First-principles data

DFT (PBEsol) predicts that the NaBiSe<sub>2</sub>(11-20) surface (R3m) (d<sub>slab</sub> = 9.8 Å) has a surface energy of 0.06 J/m2.